DFT results

Calculations on the point defect Zn_Ga (site 2 of 4) in Ga4Se3S in P3m1, #156 (1-in-16 replacement) with PBE+D3(BJ) (remark: doubtful) yield a ΔE_sub of 0.57 eV.

Calculations on Mo substituting for Ta in TaNbN2 in Cmc21 (1 in 8) with MACE-MPA-0 (machine-learned potential) yield a ΔE_sub of 1.60 eV.

With MS2, we obtain for the point defect Sb_Sn in SnGe4C in P3m1, #156 (1-in-4 replacement) (remark: doubtful: it includes the strain energy of another functional's geometry) a ΔE_sub of 0.15 eV.

With MACE-MPA-0 (machine-learned potential), we obtain for the point defect P_N in Zr2N in P42/mnm, #136 (1-in-8 replacement) a ΔE_sub of 1.84 eV.

Calculations on the point defect Sb_Si (site 2 of 3) in SnSi3C4 in P3m1, #156 (1-in-12 replacement) with SCAN (remark: doubtful: it includes the strain energy of another functional's geometry) yield a ΔE_sub of 4.43 eV.

With DFT-PBE, we obtain for the point defect Zr_Sc (site 1 of 2) in Sc3In2N5 in C2/m, #12 (1-in-9 replacement) a ΔE_sub of 0.84 eV.

Calculations on the point defect Cl_O in MgZnO2 in R-3m, #166 (1-in-14 replacement) with SevenNet-0 (machine-learned potential) yield a ΔE_sub of 4.20 eV.

With DFT-PBE, we obtain for the point defect Br_S (site 2 of 2) in Pt2S2SeTe in P3m1, #156 (1-in-8 replacement) (remark: doubtful: it includes the strain energy of another functional's geometry) a ΔE_sub of 0.42 eV.

Calculations on the point defect As_S (site 1 of 4) in NbW2MoS8 in P-6m2, #187 (1-in-24 replacement) with optB88-vdW (remark: doubtful: it includes the strain energy of another functional's geometry) yield a ΔE_sub of 2.36 eV.

With MACE-MPA-0 (machine-learned potential), we obtain for the point defect Pt_Cu (next to 3 Ag and 8 Al) in CoAgCu2Al6 in P3m1, #156 (1-in-6 replacement) a ΔE_sub of -2.18 eV.

With DFT-PBEsol, we obtain for Ba substituting for Ce in CeLaRu4 in F-43m (1 in 4) (remark: doubtful) a ΔE_sub of 2.34 eV.

With PBEsol+D3, we obtain for the point defect Mg_Cd in chalcopyrite cadmium germanium phosphide (1-in-8 replacement) (remark: doubtful: it includes the strain energy of another functional's geometry) a ΔE_sub of -0.85 eV.

With DFT-r2SCAN, we obtain for the point defect As_Se (next to 3 Mo) in TaMoSe4 in P-6m2, #187 (1-in-16 replacement) (remark: doubtful: it includes the strain energy of another functional's geometry) a ΔE_sub of 1.50 eV.

Calculations on Sn substituting for Pb in rock-salt PbSe in Fm-3m (1 in 16) with PET-OMat-S (machine-learned potential) yield a ΔE_sub of 0.28 eV.

Calculations on Mo substituting for Cr in C15 NbCr2 in Fd-3m (1 in 16) with r2SCAN+rVV10 yield a ΔE_sub of 0.11 eV.

With SevenNet-0 (machine-learned potential), we obtain for the point defect Si_P (next to 1 Ga and 3 In) in In3Ga3P2As4 in Pm, #6 (1-in-4 replacement) a ΔE_sub of 1.11 eV.

With revPBE, we obtain for the point defect Ca_Ba in BaPtSi3 in I4mm, #107 (1-in-5 replacement) (remark: doubtful: it includes the strain energy of another functional's geometry) a ΔE_sub of 0.13 eV.

With revPBE, we obtain for Bi substituting for Te (site 2 of 2) in Ge2TeSe in R3m (1 in 8) a ΔE_sub of 1.07 eV.

Calculations on the point defect Br_Te in TaTeF2 in P4/mmm, #123 (1-in-8 replacement) with DFT-PBEsol yield a ΔE_sub of -0.77 eV.

With MACE-MPA-0 (machine-learned potential), we obtain for the point defect Ti_Zr in ZrSeF2 in P4/mmm, #123 (1-in-8 replacement) a ΔE_sub of 0.90 eV.

Calculations on the point defect Al_Zn (site 2 of 3) in CdZn3O4 in R3m, #160 (1-in-12 replacement) with DFT-PBE yield a ΔE_sub of -3.20 eV.

Calculations on the point defect Ga_Sn (site 5 of 5) in Si6GeSn5 in P3m1, #156 (1-in-15 replacement) with PET-OMat-S (machine-learned potential) yield a ΔE_sub of -0.08 eV.

With PET-OMat-S (machine-learned potential), we obtain for the point defect In_Cd (site 2 of 2) in MgCd2Zn3O6 in P3m1, #156 (1-in-6 replacement) a ΔE_sub of -0.64 eV.

With r2SCAN+rVV10, we obtain for Cl substituting for O (site 2 of 4) in Ba2SrZr2SnO9 in Cmmm (1 in 18) (remark: doubtful: it includes the strain energy of another functional's geometry) a ΔE_sub of 4.91 eV.

With MACE-MPA-0+D3(BJ) (machine-learned potential), we obtain for the point defect Zn_Ag in silver gallium telluride (AgGaTe2) in I-42d, #122 (1-in-8 replacement) a ΔE_sub of -0.20 eV.

With DFT-PBE, we obtain for the point defect Pb_Al (site 1 of 2) in aluminum carbide (Al4C3) in C2/m, #12 (+1.2% (11-20) epitaxial strain, dopant fraction 1/16) (remark: doubtful) a ΔE_sub of 5.34 eV.

With PET-OMat-S (machine-learned potential), we obtain for the point defect Sb_Si in WSiGe in Cmmm, #65 (1-in-12 replacement) a ΔE_sub of 1.89 eV.

Calculations on the point defect Zn_Ga in gallium antimonide (GaSb) (1-in-16 replacement) with DFT-PBE yield a ΔE_sub of 0.27 eV.

Calculations on the point defect Bi_Mo (site 3 of 3) in WMo3S6Se2 in Cm, #8 (1-in-6 replacement) with r2SCAN+D3(BJ) yield a ΔE_sub of 6.45 eV.

With DFT (LDA), we obtain for the point defect Ge_As in Al2PAs in R3m, #160 (1-in-7 replacement) a ΔE_sub of 2.03 eV.

Calculations on H substituting for F in LiF in Fm-3m (1 in 27) with r2SCAN+D3(BJ) yield a ΔE_sub of 5.55 eV.

With DFT-PBE, we obtain for the point defect Sb_Ge (site 3 of 4) in Si2CGe in Cm, #8 (1-in-8 replacement) a ΔE_sub of 1.64 eV.